Computed values

TiSi in Pnma by DFT (r2SCAN) => E_f -0.80 eV/atom [measured: TiSi (orthorhombic, Pnma): formation enthalpy = -39.2 kcal/mol]
an isolated pair of neutral Li and Zn atoms, lowest electronic state found, spin-unrestricted by scalar-relativistic LDA (remark: unlike r2SCAN's) => net number of unpaired spins at a separation of 0.35 Å 1, net number of unpaired spins at a separation of 0.4 Å 1, net number of unpaired spins at a separation of 0.45 Å 1, net number of unpaired spins at a separation of 0.5 Å 1
wurtzite Al0.67Sc0.33N in which Si replaces 2.08% of the cations and C replaces 2.08% of the anions, unstressed single-domain crystal, disorder represented by a single Al31Sc16SiCN47 quasirandom cell by r2SCAN+rVV10 (remark: not checked against measurements) => elastic tensor component C11 314 GPa, elastic tensor component C12 153 GPa, elastic tensor component C13 134 GPa, elastic tensor component C33 211 GPa, elastic tensor component C44 104 GPa
bond scission of adsorbed Ru(CH3) that gives Ru(CH2)* and H* on ruthenium (0001) by optB88-vdW//rev-vdW-DF2 (remark: this method puts whole depositions too far uphill) => energy change of the surface reaction, each species adsorbed on its own 0.02 eV
amorphous oxide with a metal composition of In:Ga:Zn = 2:1:1, In atom (neighbours O at 2.12, 2.22, 2.23, 2.26, 2.31 and 2.31 Å; nearest metal Zn at 3.17 Å; 4.57 Å from the defect) at an O vacancy (charge +1; the missing O was bonded to 3 In and 1 Ga; nearest metals In at 1.9 Å, In at 2.0 Å, Ga at 2.4 Å, In at 2.8 Å and Zn at 3.3 Å) by DFT (r2SCAN) (remark: a learned potential made the glass; it may ionize in a larger cell; this form is never the stable one in HSE06) => spin-up minus spin-down s-electron count in the atomic PAW sphere 0.005 electrons, p-orbital spin population in the atom's PAW sphere 0.002 electrons, d-orbital spin population in the atom's PAW sphere 0.001 electrons
non-crystalline InGaZnO4 formed by cooling at 3 kelvin per picosecond, In atom (bonded to 6 O at 2.07 to 2.29 Å), sample 3, generated by quenching, no defect introduced by r2SCAN with semicore states (remark: such values missed their lab check, which had only other elements; a learned potential made the glass) => quadrupole coupling constant C_Q of ¹¹⁵In 217 MHz
the aqueous cleavage of the Si-Cl bond of Si(OSiH3)(OH)2-Cl (a cluster model of SiO2 with leftover Cl) by water, 3 further explicit waters, in pure water, direct path with no adduct by PBE0-D3(BJ)/SMD//B3LYP-D4 (remark: this method missed its lab check) => maximum Gibbs energy rise from the reactants or any minimum to a later transition state at 25 °C 43.9 kJ mol⁻¹, log₁₀(k_TST/s⁻¹) per bond (pure H₂O, 25 °C) 5.1
amorphous HfO2 and amorphous SiO2 between TiN(001) electrodes with 1.7 more O per nm², O atom (bonded to 3 Hf at 2.06 to 2.15 Å; 3.6 Å from the defect's centre; 4.5 Å into the amorphous HfO2 from the electrode's outer plane) at Ti on Hf's site (2.1 Å into the amorphous HfO2 from the electrode's outer plane) in a stack by r2SCAN ΔSCF (remark: atoms' shifts narrowly missed their lab check; one small model of the interface; includes a wider rearrangement of the stack; the shift's zero is unsure by a few tenths of an eV) => O 1s binding energy minus its average over sites 3 to 5.5 Å from the metal in amorphous HfO2 without the defect -0.19 eV
reaction Rh(EtCp)(cod)(g) + 9/4 CH3OH(g) → Rh(s) + 15/2 C2H4(g) + 9/4 CO(g), cod: 1,5-cyclooctadiene by CCSD(T) with measured sublimation enthalpies => ΔH_rxn(298 K) 4.66 eV
the gas-phase protolysis BCl3 + HCOOH → BCl2OCHO + HCl by transition-state theory with Eckart tunneling on PW6B95-D3(BJ)//ωB97X-D3(BJ) (remark: the same calculation in ωB97M-V missed its lab check on rates; overstated, as the saddle lies below the reactants) => log10 k_HPL at 100 °C (k in cm³/molecule/s) -14.4, log10 k_HPL at 200 °C (k in cm³/molecule/s) -14.4, log10 k_HPL at 300 °C (k in cm³/molecule/s) -14.3, log10 k_HPL at 400 °C (k in cm³/molecule/s) -14.2
[Au(C2H7NO)(H2O)]⁺ cation in water, linear, singlet, ligand bound by 1 amine N, protonated at alcohol O; ligand, in any protonation state: ethanolamine by ωB97M-V/SMD//B3LYP-D4 with no outer waters => net atomic charge of gold from intrinsic atomic orbitals 0.52 e, intrinsic atomic orbital charge on the ethanolamine ligand 0.31 e, net charge of the inner-sphere water molecule in the intrinsic atomic orbital basis 0.18 e, IAO partial charge of the most positively charged hydrogen atom 0.453 e
dehydrated amorphous SiO2 with strained, exposed Si sites and 1.4 free OH/nm², Hf atom (bonded to 4 N, and to O of the surface) of intact adsorbed Hf(NEtMe)4, adsorbate coverage of 0.69 per nm² by r2SCAN ΔSCF on r2SCAN+rVV10 geometries (remark: its lab check passed, but had no case like this; one small patch, and a learned potential made the glass; the surface is metastable, as it has a lower form; its calibration, in a metal, may not carry over; at best metastable, as a reacted form is lower; less sure for a transition metal in a compound) => hafnium 4f7/2 ionisation energy referred to the adsorbate-free surface's vacuum level after calibration against a single measured line 21.58 eV
an adlayer of dmap on Ni/Si-terminated NiSi(111), 1.16 nm² cell, dmap: 1-dimethylamino-2-propoxide by r2SCAN+rVV10//rev-vdW-DF2 (remark: not checked against measurements; may be far too high, as forms that rebuild the surface were set aside) => adsorbate formation energy, averaged over the adlayer at 5.2/nm², with respect to CH4(g), H2O(g), NH3(g) and H2(g) 5.18 eV
HCHO on the bare molybdenum (110) surface, coverage 0.89 × 10¹⁴ cm⁻², molecular state by RPBE (remark: the same calculation in r2SCAN+rVV10 missed its lab check) => energy of adsorption, negative when adsorption is favorable -1.60 eV
acetic acid adsorbed on bare anatase TiO2(101), coverage 0.86 × 10¹⁴ cm⁻², molecular state by r2SCAN+rVV10 => energy of adsorption, negative when adsorption is favorable -1.37 eV
gas-phase reaction SiCl(CH3)3 → Si(CH2)(CH3)2 + HCl by RPBE//PBE0-D3(BJ) (remark: not checked against measurements) => molar enthalpy of reaction at 298 K 286.6 kJ mol⁻¹
bare W(110), bis(tert-butylimido)bis(dimethylamido)molybdenum adsorbed on a full inhibitor layer of trimethoxy(propyl)silane (bound by Si(nPr)(OMe)3 → SiC5H13O2* + CH2O* + ½ H2; 2.0 per nm²), 1.48 nm² cell, gas at 10 Pa by transition-state theory on optB88-vdW//r2SCAN+rVV10 (remark: not checked against measurements; with estimated vibrations) => log10 of the equilibrium fractional coverage by the intact molecule at 250 °C, ignoring reactions -5.4
the gas-phase reaction Al(iPr)Cl2 → AlHCl2 + propene by ωB97M(2)//PBE0-D3(BJ) (remark: not checked against measurements) => reaction enthalpy change, ΔH_rxn (298 K) 110.2 kJ mol⁻¹
bare Cu(100) following chlorine adsorption, 11.8 × 10¹⁴ cm⁻² Cl added, removal of one surface atom as CuCl(g), lateral cell area of 1.01 nm² by RPBE//r2SCAN+rVV10 (remark: not checked against measurements; a rebuilt layer, which a real surface needn't reach; an upper bound) => removal energy at the easiest site found, with any ligands taken from the surface 2.19 eV
amorphous oxide with a metal composition of In:Ga:Zn = 1:3:6, O atom (bonded to 4 Zn; 2.99 Å from the defect) at interstitial H (charge -1; as H on metal; nearest metals Zn at 1.7 Å, Zn at 1.7 Å, Ga at 2.6 Å, Zn at 2.7 Å and Ga at 3.0 Å) by HSE06 on r2SCAN geometries (remark: such values missed their lab check; a learned potential made the glass; usually not the lowest form at this charge; the sign means little, as η is near 1) => oxygen-17 quadrupolar coupling C_Q 2.54 MHz
amorphous oxide with a metal composition of In:Ga:Zn = 3:1:2, Ga atom (bonded to 4 O; 2.03 Å from the defect) at an O vacancy (charge 0; the missing O was bonded to 1 In, 2 Ga and 1 Zn; nearest metals In at 1.7 Å, Ga at 2.0 Å, Zn at 2.1 Å, Ga at 2.2 Å and In at 3.7 Å) by LAK on r2SCAN geometries (remark: such values missed their lab check; a learned potential made the glass; it may ionize in a larger cell) => ⁷¹Ga C_Q 25.5 MHz
AuAl in P21/m, Al-on-Au antisite, Au(2e) site, first neighbor Al at 2.61 Å, monoclinic β = 92° by DFT (r2SCAN) => relaxation volume in a 240-site supercell 1.0 Å3, shortest defect–Au distance 2.73 Å, off-centre displacement of the Al defect atom from its site 0.23 Å, Bader net charge of the aluminum atom forming the defect 0.70 e
polar orthorhombic (Pca21) ZrO2 with Pr on 6.25% of the cation sites and compensating vacancies on 1.56% of the O sites, zero external stress, random alloy modelled by one Zr30Pr2O63 SQS by hybrid DFT (HSE06) => ⟨ε^S⟩, static relative permittivity 25.8, static relative permittivity εr along the long axis a at constant strain 21.7, static relative permittivity εr along the b axis at constant strain 27.1, static relative permittivity εr along the polar c-axis at constant strain 28.7
diamond cubic Si in Fd-3m, Co on Si's site, charge -1, no free-carrier scattering by r2SCAN + T-matrix and Boltzmann transport (remark: this method missed its lab check on dopants that give free carriers; rough, as it's largely extrapolated to long waves; rough, as its electronic state depends on the k-points; its structure depends on the supercell's size) => kL (300 K, defect conc. 1e21 cm⁻³) 17.2 W/mK
reactant complex of the gas-phase ligand exchange MoH2Cp2 + Zn(C2H5)2 → MoH(C2H5)Cp2 + ZnH(C2H5), 2S+1 = 1 by PBE0-D3(BJ)//ωB97X-D3(BJ) (remark: not checked against measurements) => ΔH(298 K) relative to separated reactants -41.9 kJ mol⁻¹
[YF3(H2O)4] (solvent: water), capped octahedral, singlet by B3LYP-D4/C-PCM with no outer waters => oxygen–hydrogen bond length for the most positive hydrogen 0.970 Å, zero-point vibrational energy 260.1 kJ mol⁻¹, Y coordination number 7
thermal ALD of Ir on Ir(111) from Ir(C2H4)2(acac), then AlH3(N(CH3)3), doses: 10 Pa for 2 s then 100 Pa for 10 s, with 5 s purges, acac: acetylacetonate by a mean-field microkinetic model on rev-vdW-DF2 (worse than guessing on published processes) (remark: this model missed its lab check; the model has no sink for the precursor's carbon, so any that stays limits growth; by-products leave only because the model's crowding weakens their binding; the cycles deposit an excess of the co-reactant's metal, off the film's composition, with solid AlN favoured; the co-reactant alone keeps depositing its own metal) => net Ir GPC at 300 °C 0.66 atoms/nm²
the gas-phase reaction WCl5 + SiH4 → WHCl4 + SiH3Cl by CCSD(T)//PBE0-D3(BJ) (remark: not checked against measurements; spin-orbit coupling is treated only roughly) => enthalpy of activation at 298 K (one step, relative to separated reactants) 61.7 kJ mol⁻¹
reaction Ru(C6H6)(chd)(g) + 16 Al(CH3)2Cl(g) → RuAl2(s) + 6 AlH(CH3)2(g) + 8 Al(CH3)Cl2(g) + 2 C6H6(g) + C2H2(g) + 10 CH3(g), chd: 1,3-cyclohexadiene by ωB97M-V with measured sublimation enthalpies and rev-vdW-DF2's formation energy of the solid (remark: this method missed its lab check) => ΔH_rxn(298 K) 21.13 eV
gaseous GeMe2(OH)2, name: dihydroxydimethylgermane by ωB97M-V without VV10//ωB97X-D3(BJ) (remark: not checked against measurements) => rotationally averaged electronic polarisability in the static limit 9.51 Å3
WCl⁻ formation by electron attachment to gas-phase WHCl with loss of a neutral hydrogen atom by PBE0-D3(BJ)//ωB97X-D3(BJ) (remark: not checked against measurements) => 0 K thermochemical threshold energy 1.54 eV
gas-phase reaction HfCpCl3 + SiH(OSiH3)3 → Hf(Si(OSiH3)3)CpCl2 + HCl, second reactant: a molecular model of a hydride; surface modeled: silica by r2SCAN-D4//ωB97X-D3(BJ) (remark: not checked against measurements) => enthalpy change from reactants to products at 298 K 198.3 kJ mol⁻¹